We ran r2SCAN+rVV10 on CoAlGe in P4/nmm and found that its density of states within about 0.4 eV of the Fermi energy is 0.356 states/eV per atom, its electron spin polarization in an energy window around E_F is 20.21 % and its maximum site-projected spin moment is 0.649 μB.
When Zr6Al2GaC3 in C2/m (-2% biaxial strain in the (001) plane) is calculated with MS0, the density of states within about 0.4 eV of the Fermi energy is 0.368 states/eV per atom.
When PdRu7Si4 in I-42m is calculated with DFT-r2SCAN, the density of states within about 0.4 eV of the Fermi energy is 1.050 states/eV per atom.
We ran HISS on TiWMo2Si8 in P4/mmm and found that its density of states within about 0.4 eV of the Fermi energy is 0.154 states/eV per atom.
When BaPtSi3 in I4mm is calculated with optB86b-vdW, the density of states within about 0.4 eV of the Fermi energy is 0.337 states/eV per atom.
When ordered CGe0.5Si4.5 in P3m1 is calculated with OFR2, the density of states within about 0.4 eV of the Fermi energy is 0.105 states/eV per atom.
We ran vdW-DF2 on TaPt3 in Fmmm and found that its density of states within about 0.4 eV of the Fermi energy is 0.511 states/eV per atom.
When Ta3Mo in P4/mmm is calculated with DFT-r2SCAN, the density of states within about 0.4 eV of the Fermi energy is 1.069 states/eV per atom.
When Fe3Co2Ni in P2/m is calculated with DFT-r2SCAN (remark: doubtful: it relaxed to a cell whose proportions differ from the given one's by over 8%), the density of states within about 0.4 eV of the Fermi energy is 0.773 states/eV per atom, the electron spin polarization in an energy window around E_F is -65.21 % and the maximum site-projected spin moment is 3.094 μB.
When Ca3Mn2O5 in Immm is calculated with r2SCAN+rVV10, the density of states within about 0.4 eV of the Fermi energy is 0.128 states/eV per atom, the electron spin polarization in an energy window around E_F is 1.77 % and the maximum site-projected spin moment is 3.072 μB.
When Ca2Zn in I4/mcm is calculated with r2SCAN+rVV10 (remark: doubtful), the density of states within about 0.4 eV of the Fermi energy is 0.800 states/eV per atom.
When Mg2Sn4Bi3As in Cm is calculated with DFT-PBEsol, the density of states within about 0.4 eV of the Fermi energy is 0.393 states/eV per atom.